Calculated properties

When a freestanding Hf$_{0.5}$Zr$_{0.5}$O$_2$ membrane with (111) faces and 10 cation layers, derived from the polar oIII polymorph (Pca2_1) (polar axis c, Hf and Zr in alternate planes, with 1 × (OH⁻ added on the positive face and H⁺ added on the negative face) per 45 Å² cell) is calculated with PBEsol on r2SCAN+rVV10 geometries (remark: not checked against measurements), the E$_{surf}$ (mean of both faces, relative to the crystal and free H2O at 0 K) is 1.0 J/m², the relative energy (references: bulk monoclinic P21/c and free H$_2$O, 0 K) is 192.2 meV per cation, the parent-crystal ΔE vs. bulk monoclinic (P21/c) is 55.2 meV per cation and the adsorption energy ΔE$_{ads}$ of H$_2$O on the bare slab, normalized per pair of surface charges added (negative if stabilizing) is -3.005 eV.
When a slab model of the orthorhombic Pbcn HfO$_2$ (010) surface (free-standing, 6 cation layers) (indexed on a 4.9 × 5.7 × 5.2 Å cell, with 1 H2O taken up on each face per 25 Å² cell) is calculated with LDA on r2SCAN+rVV10 geometries (remark: the same calculation in r2SCAN+rVV10 missed its lab check; it may have no barrier to the lower form; only metastable), the E$_{surf}$ (mean of both faces, relative to the crystal and free H2O at 0 K) is 0.5 J/m² and the ΔE$_{ads}$ per H$_2$O vs. the bare slab (exothermic if negative) is -1.812 eV.
When a freestanding (100)-oriented antipolar Pbca ZrO$_2$ thin film with a thickness of 6 cation layers (indexed on a 10.1 × 5.3 × 5.1 Å cell, bare) is calculated with PBEsol on r2SCAN+rVV10 geometries (remark: not checked against measurements; it may have no barrier to the lower form; only metastable), the E$_{surf}$ (mean of both faces) is 1.7 J/m², the energy with respect to the bulk monoclinic (P21/c) phase is 521.5 meV per cation and the magnitude of the vacuum-level step across the film is 0.00 eV.
We ran r2SCAN+rVV10 on a free-standing α-PbO$_2$-type (Pbcn) GeO$_2$(100) slab with 12 cation layers (indexed on a 4.3 × 5.3 × 4.8 Å cell, bare) (remark: not checked against measurements) and found that its E$_{surf}$ (mean of both faces) is 2.1 J/m², its energy difference ΔE relative to the bulk tetragonal rutile (P42/mnm) phase is 377.5 meV per cation, its parent-crystal energy referenced to the bulk P42/mnm rutile phase is 99.7 meV per cation and its magnitude of the vacuum-level step across the film is 0.00 eV.
We ran LDA on rescaled PBEsol geometries on a (553)-oriented NTi surface (Fm-3m, no. 225) (unreconstructed, vicinal to Ti-ended (111), second lowest-energy edge termination in PBEsol at midway chemical potentials, whose least coordinated atom is Ti with 2 neighbours, with 0.33 fewer N atoms per period than the crystal and its terraces would have) (remark: not checked against measurements) and found that its E$_{surf}$ (chemical potentials midway between the pure elements' limits) is 4.6 J/m².
When Co (Fm-3m) is measured, the mean surface energy is 1.95 J/m² (solid at melting point). We ran DFT-PBEsol on a (401)-oriented Co surface (Fm-3m, no. 225) (unreconstructed, vicinal to (100)) (remark: not checked against measurements) and found that its E$_{surf}$ is 3.1 J/m².
When a free-standing wurtzite (P6_3mc) ZnO(0001) slab with 10 cation layers (2×2 cell, with 2 × (OH⁻ added on the positive face and H⁺ added on the negative face) per 36 Å² cell) is calculated with r2SCAN+rVV10 (remark: not checked against measurements), the E$_{surf}$ (mean of both faces, relative to the crystal and free H2O at 0 K) is 0.6 J/m², the energy relative to bulk wurtzite (P63mc) and isolated H$_2$O at 0 K is 69.4 meV per cation and the adsorption energy ΔE$_{ads}$ of H$_2$O on the bare slab, normalized per pair of surface charges added (negative if stabilizing) is -3.474 eV.
When a free-standing (111) film of 5 cation layers cut from cubic (fluorite, Fm-3m) CeO2 (with 5 HF taken up on each face per 51 Å² cell) is calculated with r2SCAN on r2SCAN+rVV10 geometries (remark: not checked against measurements), the E$_{surf}$ (mean of both faces, relative to the crystal and free HF at 0 K) is -1.0 J/m², the ΔE vs. bulk cubic (Fm-3m) fluorite plus isolated HF at 0 K is -330.8 meV per cation and the ΔE$_{ads}$ per HF vs. the bare slab (exothermic if negative) is -1.198 eV.